Crystal  Symmetry  Functional  Compression modulus [GPa]
Cs2ScBiTe4  P2/m  DFT (PBEsol)  30
Sc2HfSe4  Cmmm  DFT (PBEsol)  69
B27-TiB  -  DFT (PBEsol)  219
BaSrPt2As2  P-3m1  DFT (PBEsol)  78